First-principles data

[DFT (LDA)] NbMo (space group Cmmm, #65): volume = 16 Å³ per atom
[DFT-PBEsol] GeSi3O8 (space group Cmmm): calculated smallest direct gap = 3.530 eV
[DFT-PBEsol] Sn5Ge3Pb2 (space group Cm): density of states within about 0.2 eV of the Fermi level = 0.121 states/eV per atom
[DFT-r2SCAN] Y3GaN4 (space group R-3m, #166): calculated smallest direct gap = 1.783 eV
[DFT-r2SCAN] AgIn (space group Imma, #74): volume = 21 Å³ per atom
[DFT-PBE] TaVC (space group P3m1, #156): energy of formation = -0.5 eV per atom
[DFT-PBE] ScGa2AlO6 (space group Cm, #8), +1.5% biaxial strain in the (100) plane, other dimensions held: energy relative to the unstrained cell = 2.703 meV/atom, mean in-plane stress, positive in tension = 2.032 GPa
[rigid-ion Morse (force field)] ZrSi2O6 (space group C222), +4.5% biaxial strain in the (010) plane: volume = 18 Å³ per atom